Computed values

r2SCAN meta-GGA run on rock-salt lead selenide, (311) surface plane finished: specific surface energy = 0.33 J m-2
r2SCAN meta-GGA run on NaLi2Sc4W3Mo2Co2 (P4/mmm) finished: density = 6.77 g/cm³, energy relative to competing phases = 48 meV atom⁻¹, cohesive energy E_c = 4.68 eV atom⁻¹, total density of states (TDOS) at E_F = 0.51 per eV per atom
r2SCAN meta-GGA run on Li2Pt2Ti2O9 (P-3c1, #165), face: (0 0 1) finished: mean specific surface energy of the Wulff polyhedron = 0.75 J m-2, area fraction of the dominant facet family in the Wulff shape = 68 %, flatness of the Wulff construction = 4.2, crystal elongation from the Wulff construction = 1, sphericity of the equilibrium crystal shape = 0.66, energy of formation for a particle 5 nanometres in size = -1.946 eV atom⁻¹
r2SCAN+rVV10 run on CsSe3S3 (P1) finished: average volume per atom = 31.6 Å³/atom
HSE06 hybrid DFT run on TiSi2O6 (P43212) finished: net magnetic moment μ = 0.00 μB per atom
r2SCAN meta-GGA run on Cu17AlP9 (I-4m2), (411) surface finished: specific surface energy = 0.93 J m-2
r2SCAN+rVV10 run on BiCo3C9O9 (P63mc) finished: shear modulus = 3 GPa, Young's modulus = 7 GPa
r2SCAN+rVV10 run on HgBe3Te4 (P63mc, #186) finished: net magnetic moment μ = 0.00 μB per atom
r2SCAN meta-GGA run on NaLi4CuAs2 (R-3m, #166) finished: average volume per atom = 17.9 Å³/atom
r2SCAN+rVV10 run on Cs10LiBiCu4Nb4Te20 (C2) finished: average volume per atom = 37.9 Å³/atom
the study of adsorption in BEEF-vdW (on RPBE's structures) run on Pt14Te25 (Cm), (001) surface, slab: large finished: BEEF-vdW ensemble spread in ΔE_ads(OH) = 0.78 eV, BEEF-vdW ensemble spread in ΔE_ads(OOH) = 0.70 eV, BEEF-vdW ensemble uncertainty in the adsorption energy difference between OH and OOH = 0.22 eV
r2SCAN+rVV10 run on Ru3BiSb5 (Pmn21, #31) finished: shear modulus = 86 GPa, Young's modulus = 210 GPa
r2SCAN+rVV10 run on LaSbTe (P4/nmm, #129) finished: density = 6.92 g/cm³, energy relative to competing phases = -91 meV atom⁻¹, cohesive energy E_c = 4.67 eV atom⁻¹, total density of states (TDOS) at E_F = 0.23 per eV per atom
r2SCAN meta-GGA run on Lu2Pt2O7 (Fd-3m) finished: shear modulus = 110 GPa, Young's modulus = 282 GPa
r2SCAN meta-GGA run on Li2CuAl4Si2 (I4/mmm, #139) finished: net magnetic moment μ = 0.00 μB per atom
r2SCAN+U run on AlVO3 (R-3) finished: density = 4.48 g/cm³, energy relative to competing phases = 24 meV atom⁻¹
HSE06 hybrid DFT run on Cu3Mg2SbO6 (C2/m) finished: computed E_g^dir = 2.50 eV, computed E_g^SOC = 2.50 eV
HSE06 hybrid DFT run on La3VO6 (Cmc21, #36) finished: computed E_g^dir = 2.59 eV, density = 5.88 g/cm³, energy relative to competing phases = 55 meV atom⁻¹
r2SCAN meta-GGA run on Fe4B (P-421c), (210) surface finished: specific surface energy = 2.35 J m-2
r2SCAN meta-GGA run on KNiPtGe2 (F222, #22) finished: computed band gap E_g = 0.00 eV
a learned potential (on structures that it relaxed and DFT didn't) run on AgTaO3 (silver tantalate) (R-3c, #167), ion: O, by: vacancy, directions: 1 finished: activation energy for oxygen migration by the vacancy mechanism along the most favourable path, from a machine-learned interatomic potential = 0.61 eV
r2SCAN+U run on La2AlVO6 (C2/m, #12) finished: computed band gap E_g = 1.26 eV
the study of adsorption in HSE06+D4 (starting from r2SCAN+rVV10's structures) run on Rb2CuAs (Cmcm, #63), (100) surface plane, slab: large (remark: at this coverage) finished: ΔE_ads of H (HSE06-D4) = 0.34 eV
r2SCAN meta-GGA run on Ni2ZnSi (P4/mmm, #123), (001) surface plane, no spin finished: specific surface energy = 1.78 J m-2